Calculated properties

| formula | space group | system | theory | result |
|---|---|---|---|---|
| KB6 | Pm-3m | S substituting for B, 1 in 24 | PET-OMat-S (machine-learned potential) | substitution energy -1.07 eV |
| CsScGeBr6 | P312 | (11-20) surface, 7.0 Å film | DFT-PBEsol | conduction band minimum below the vacuum level 3.62 eV |